Computed values

Calculations on a carbon interstitial defect in hexagonal palladium silicide in P-62m (P_CH<sub>4</sub> = P_H<sub>2</sub> = 1 bar, solid solution only, compounds not considered) with r2SCAN+rVV10 on rescaled r2SCAN geometries (remark: not checked against measurements) yield a log₁₀ solubility of C (C/host atomic ratio) at 100 °C of -40.2, a log₁₀ solubility of C (C/host atomic ratio) at 400 °C of -20.2 and a log₁₀ solubility of C (C/host atomic ratio) at 800 °C of -10.6.